Simulation summary

LAK on r²SCAN geometries gives an In atom (neighbours O at 2.12, 2.14, 2.15, 2.19 and 2.21 Å; H at 1.95 Å; nearest metal Ga at 3.09 Å; 1.95 Å from the defect) at an O vacancy holding one H (charge +1; as H on metal; the missing O was bonded to 3 In and 1 Ga; nearest metals In at 2.2 Å, In at 2.3 Å, Zn at 2.8 Å, In at 2.8 Å and Ga at 3.3 Å) in amorphous In-Ga-Zn-O (In:Ga:Zn = 4:1:1) (remark: such values missed their lab check, which had only other elements; a learned potential made the glass) a ¹¹⁵In quadrupole coupling C_Q (eQV_zz/h) of 66 MHz and a quadrupolar asymmetry parameter ηQ of 0.59. r²SCAN with semicore states gives an In atom (bonded to 5 O at 2.05 to 2.22 Å) in amorphous InGaZnO4 (cooled at 270 K/ps) (defect-free, quenched sample 2) (remark: such values missed their lab check, which had only other elements; a learned potential made the glass; the sign means little, as η is near 1) a ¹¹⁵In quadrupole coupling C_Q (eQV_zz/h) of 265 MHz.